DFT results

Compound; Space group; Case; Theory; Remark; Result
WMoGe2Si2; C2/m; (110) surface, 6.1 Å film; PBE; -; density of electronic states g(E) within roughly 0.2 eV on either side of the Fermi level 0.676 states/eV per atom
CuGa2SiN4(11-20) surface; P-6m2; 6.4 Å thick; PBEsol; -; density of electronic states g(E) within roughly 0.2 eV on either side of the Fermi level 0.321 states/eV per atom
zinc-blende CoN; -; -; PBE; -; "density of electronic states g(E) within roughly 0.2 eV on either side of the Fermi level 0.755 states/eV per atom; mean carrier speed at the Fermi energy 4.825 10⁵ m/s"
Fe4Co; I4/mmm; -; PBEsol; doubtful; density of electronic states g(E) within roughly 0.2 eV on either side of the Fermi level 0.623 states/eV per atom
CaSb2; Cmcm; -; PBEsol; -; density of electronic states g(E) within roughly 0.2 eV on either side of the Fermi level 0.294 states/eV per atom
TiSnS4; P2/m; sheet, 2 layers; LDA; doubtful; density of electronic states g(E) within roughly 0.2 eV on either side of the Fermi level 0.168 states/eV per atom
TaNbTc2; -; film with its surfaces parallel to the (110) planes, thickness ≈ 9 Å, Ti substituted for the outermost Ta; rev-vdW-DF2; -; density of electronic states g(E) within roughly 0.2 eV on either side of the Fermi level 0.861 states/eV per atom
Nb2Mo3; -; (100) film, about 13 Å thick ({211} on the underlying cubic axes), with W for the outermost Mo; WC; -; density of electronic states g(E) within roughly 0.2 eV on either side of the Fermi level 0.810 states/eV per atom
Ta; Im-3m; -; PW91; -; "density of electronic states g(E) within roughly 0.2 eV on either side of the Fermi level 1.365 states/eV per atom; mean carrier speed at the Fermi energy 5.860 10⁵ m/s"
Mo2N; R-3m; -; PBE; -; "density of electronic states g(E) within roughly 0.2 eV on either side of the Fermi level 0.585 states/eV per atom; mean carrier speed at the Fermi energy 3.969 10⁵ m/s"
CoCuSi2; Pmn21; (100) surface, 5.1 Å film; LDA; -; density of electronic states g(E) within roughly 0.2 eV on either side of the Fermi level 0.461 states/eV per atom
ZrTiGe2Si2; C2; -; PBE; -; density of electronic states g(E) within roughly 0.2 eV on either side of the Fermi level 0.346 states/eV per atom
TiPtSi2(100) surface; Pmn2_1; 6.0 Å thick; PBEsol; -; density of electronic states g(E) within roughly 0.2 eV on either side of the Fermi level 0.622 states/eV per atom
monoclinic CoGe; C2/m; (100) surface, 16.9 Å film; LDA; -; density of electronic states g(E) within roughly 0.2 eV on either side of the Fermi level 0.646 states/eV per atom
rock-salt InTe(001) surface; -; 9.2 Å thick; PBEsol; -; density of electronic states g(E) within roughly 0.2 eV on either side of the Fermi level 0.400 states/eV per atom
PdNiGe2(100) surface; Pmn2_1; 7.0 Å thick; PBEsol; -; density of electronic states g(E) within roughly 0.2 eV on either side of the Fermi level 0.461 states/eV per atom